Calculated properties

compound; case; theory; remark; Gibbs energy of the reactant complex relative to the separated reactants (25 °C) [kJ/mol]; Gibbs energy of the first transition state relative to the separated reactants (Sn-F forms, 25 °C) [kJ/mol]; Gibbs energy of the intermediate relative to the separated reactants (with the bond whole and a new group other than water on the metal, 25 °C) [kJ/mol]; Gibbs energy of the second transition state relative to the separated reactants (Sn-N breaks, 25 °C) [kJ/mol]; Gibbs energy of the product complex relative to the separated reactants (25 °C) [kJ/mol]
the aqueous cleavage of the Sn-N bond of Sn(OH)3-NHSn(OH)3 (a cluster model of the oxidised surface of a nitride of Sn) by F⁻; 3 further explicit waters, etchant at 1 mol/L, a path on which the metal first binds the new group; r2SCAN-D4/SMD//B3LYP-D4; "this method missed its lab check; includes the metal's uptake of water; the metal may hold too few waters; forms with a further bridge, which can be much lower, were left out"; -106.3; -89.4; -146.1; -70.2; -139.4